First-principles data

alpha-gallium oxide, Cl_i, using elemental reference phases for the atomic chemical potentials | hybrid DFT (HSE06) (remark: a lower state may be missing; an unsure finite-size correction; not checked against measurements) | defect formation energy of the +5 charge state for E_F at the valence band edge: -1.56 eV
t-zirconia, Ir_Zr, using elemental reference phases for the atomic chemical potentials | hybrid DFT (HSE06) (remark: a hybrid suits this metal reservoir poorly; not checked against measurements) | defect formation energy of the -1 charge state for E_F at the valence band edge: 13.47 eV | defect formation energy of the -3 charge state for E_F at the valence band edge: 20.87 eV